DFT-PBEsol run on GePb (#25) (remark: without LO-TO splitting) finished: top optical phonon = 217 cm⁻¹
DFT-PBEsol run on PdSiGe (Pmn21) finished: volume = 16 Å³ per atom
DFT-PBEsol run on Cu2MgSiTe4 (#121) finished: theoretical smallest direct gap = 0.710 eV
hybrid DFT (HSE06) run on AsLa2Te (#166), biaxial ε_∥ = +1%, (11-20) plane finished: density of states within about 0.2 eV of the Fermi level = 0.368 states/eV per atom, mean Fermi velocity = 6.358 10⁵ m/s, energy relative to the unstrained cell = 2.343 meV/atom, mean in-plane stress, positive in tension = 1.160 GPa